Computed values

Formula & Case & Functional & Remark & Log10 of the rate constant of the reaction from the adsorbed state in s⁻¹ (250 °C) \\
\hline
bare W(110) & reaction Ru(EtCp)2 → Ru(EtCp)* + EtCp* (Ru(EtCp)2 = bis(ethylcyclopentadienyl)ruthenium) at a full inhibitor layer of butanethiol (bound by BuSH → C4H9* + S* + ½ H2; 2.7 per nm²), 1.48 nm² cell, gas at 10 Pa & transition-state theory on optB88-vdW//r2SCAN+rVV10 & not checked against measurements; a structure isn't fully relaxed; from a constrained structure, not a true saddle; the inhibitors move aside, over an unknown barrier; with estimated vibrations & -25.9 \\
OH-terminated amorphous HfO$_{2}$ (6.7 OH nm⁻²) & reaction HfCl4 → HfCl3* + Cl* at a full inhibitor layer of butanethiol (bound by BuSH + OH* → C4H9S* + H2O; 3.3 per nm²), 1.19 nm² supercell, gas pressure 10 Pa & transition-state theory on HSE06-D3(BJ)//r2SCAN+rVV10 & not checked against measurements; an unconfirmed saddle; one patch of a glass that a learned potential made; with estimated vibrations & 5.2 \\